interstitial hydrogen in amorphous indium hafnium zinc oxide (In:Hf:Zn = 3:1:2) by DD-PBE0 (remark: a learned potential made the glass; not checked against measurements; in r2SCAN it would probably ionise first at some sites) -> std. dev. of the lowest single-hop energy barrier over sites, H migration among metal sites, charge state -1 0.30 eV, standard deviation across sites of the minimum activation energy for a single hop of H from a metal to a hydroxyl, in the -1 charge state 0.47 eV
SiO2 layer on the 4H-SiC(1-100) surface, interstitial C (charge +1; spin moment 1 μB; 0.9 Å into the 4H-SiC from the interface; nearest its centre are C at 0.0 Å, C at 1.5 Å and C at 1.5 Å) in a stack by PBEsol on HSE06 geometries (remark: atoms' shifts narrowly missed their lab check; one small model of the interface; includes a wider rearrangement of the stack; atoms move off their sites) -> initial-state ΔBE(Si 2p) due to the defect (single atom, higher ΔBE of 2 site types 3.1 Å from defect center) 0.84 eV, defect-induced C 1s BE shift without final-state effects (one atom 3.2 Å from the defect center, lower signed value of the 2 site types there) 0.26 eV, initial-state ΔBE(C 1s) due to the defect (single atom, higher ΔBE of 2 site types 3.2 Å from defect center) 0.53 eV
molybdenum disulfide, Mo primary knock-on atom (PKA), 2H polytype, bonded to 6 S, 150-atom cell at 0 K, at r2SCAN+rVV10's lattice, kicked along [1 -0.71 -0.29 -0.73], 24° from pointing at a bonded neighbour, on a line that passes 1.0 Å from the S atom 2.2 Å ahead by r²SCAN molecular dynamics (remark: not checked against measurements; from the kinematics of one head-on collision with a free atom) -> E_min of Xe ions to transfer E_d (any surviving defect) 20.2 eV, minimum incident electron energy to transfer the threshold displacement energy (any surviving defect) 557 keV
H-covered Ag(111) at a coverage of 13.9 H atoms/nm², starting from the clean surface, removal of one surface atom as AgH(g), 0.86 nm² cell by RPBE//r²SCAN+rVV10 (remark: not checked against measurements; an upper bound) -> removal energy at the easiest site found, with any ligands taken from the surface 1.58 eV